DD-r2SCAN gives a cobalt interstitial (Co$_{i}$) in wurtzite GaN [P6$_3$mc, hexagonal] (lowest-energy structure taken separately for each charge) (remark: not checked against measurements) a relaxation volume ΔV$_{rel}$ of the +2 charge state, Fermi energy at the valence band edge of 11.2 Å3, a charge-state +2 relaxation volume, Fermi level pinned to the conduction band edge of 23.2 Å3, a strain derivative of the defect formation energy, dE_f/dε, for biaxial tension in the (001) plane, q = +2, E$_F$ at the VBM of -310 meV/% and a formation energy strain slope, uniaxial tension ∥ [100], q = +2, E$_F$ − E$_{VBM}$ = 0 of -104 meV/%.

DFT (r2SCAN) gives W on Si's site in 4H-SiC [P63mc] (in its lowest form at each charge) (remark: not checked against measurements) a relaxation volume ΔV$_{rel}$ of the +1 charge state, Fermi energy at the valence band edge of 6.6 Å3, a charge-state +1 relaxation volume, Fermi level pinned to the conduction band edge of 6.9 Å3, a strain derivative of the defect formation energy, dE_f/dε, for biaxial tension in the (001) plane, q = +1, E$_F$ at the VBM of -243 meV/%, a strain sensitivity of the defect formation energy under [100] uniaxial tensile stress, signed minimum over orientations (q = +1, Fermi level at VBM) of -106 meV/% and a max. dE_f/dε over orientations (uniaxial stress ∥ [100], tensile ε > 0, q = +1, E$_F$ = E$_{VBM}$) of -81 meV/%.